[rev-vdW-DF2] clean NiAl(110), ordered monolayer of the thiol C6H5F9S (R-SH → RS* + ½ H2, R = 1H,1H,2H,2H-perfluorohexyl), areal density 2.89 nm⁻², 1-molecule supercell: number of gauche dihedrals in the tail chains = 0 per cell, ⟨N_bonds⟩ (molecule–surface) = 3 per molecule, avg. bond length, adsorbate S to substrate Ni = 2.28 Å, molecule–substrate bond length d(S–Al) = 2.63 Å
[rev-vdW-DF2] bare Au(111) substrate, ordered monolayer of the alcohol C18H38O (R-OH → RO* + ½ H2, R = octadecyl), areal density 5.49 nm⁻², 2-molecule supercell (remark: without the herringbone reconstruction): number of gauche dihedrals in the tail chains = 0 per cell, ⟨N_bonds⟩ (molecule–surface) = 2 per molecule, avg. bond length, adsorbate O to substrate Au = 2.27 Å